| Crystal | Space group | System | Theory | Work function [eV] |
|---|---|---|---|---|
| orthorhombic HfPtGe | Pnma | (0 0 1)-oriented surface, 15.3 Å thick layer | DFT-PBEsol | 4.3 |
| hexagonal ScAgSn | P-6m2 | (11-20)-oriented surface, 7.0 Å thick layer | DFT-r2SCAN | 4.2 |